{"compound": "a regular As-As bond with added N near the interface of Al2O3 on As-terminated In0.5Ga0.5As(001)", "system": "1.2 Å into the In0.5Ga0.5As from interface 1, the upper As-terminated (001) face of In0.5Ga0.5As against Al2O3", "method": "TASK", "remark": "one site in one model; shallow levels aren't counted; includes a wider rearrangement of the stack", "preferred charge state in the p-type limit (Fermi level at the In0.5Ga0.5As VBM) [e]": 1, "q(E_F = E_CBM), In0.5Ga0.5As [e]": -1}